O3ScY (space group No. 161) by Slack's formula on r2SCAN's elastic constants -> κ_lat at 300 K from Slack's equation 12.5 W/m-K; vs expt.: O3ScY (cubic sesquioxide, Ia-3): thermal conductivity 4.1 W/(m K) (single crystal, undoped)
orthorhombic LaO3Y by Slack's formula on r2SCAN's elastic constants -> κ_lat at 300 K from Slack's equation 5.1 W/m-K
CoHO2 (space group No. 60) by Slack's formula on r2SCAN+rVV10's elastic constants -> κ_lat at 300 K from Slack's equation 28.5 W/m-K
Cs2UO4 (space group I4/mmm) by Slack's formula on r2SCAN's elastic constants -> κ_lat at 300 K from Slack's equation 2.4 W/m-K
BeMg2N6Si3 (space group No. 1) by Slack's formula on r2SCAN's elastic constants -> κ_lat at 300 K from Slack's equation 39.5 W/m-K
Be3Mo2N6W (space group No. 156) by Slack's formula on r2SCAN's elastic constants -> κ_lat at 300 K from Slack's equation 41.4 W/m-K